DFT results

Crystal & Space group & Case & Functional & Remark & Result & experimental value \\
\hline
manganese disulfide (MnS2) & Pa-3 & - & DFT (PBEsol) & - & D(E) averaged from about 0.4 eV below to about 0.4 eV above EF 0.636 states/eV per atom; degree of spin polarisation around EF -94.63 %; largest local magnetic moment (spin contribution) 1.097 Bohr magnetons & MnS2 (pyrite, Pa-3): ordered moment 5 μB (for Mn) \\
TiNiGe2 & Pmn21 & (100) surface, 7.7 Å film & DFT (PBEsol) & - & E_surf 1.30 J/m^2 & - \\
ordered Ge0.25Si0.75 & P-6m2 & P-on-Si substitution (site 3 of 3), 16.7% P-doped & LAK & doubtful & total spin moment per cell 0.171 Bohr magnetons; largest local magnetic moment (spin contribution) 0.033 Bohr magnetons & - \\
AlNO4 & I-4 & (100) slab, 9.2 Å thick film & DFT (PBE) & - & electron affinity 4.64 eV & - \\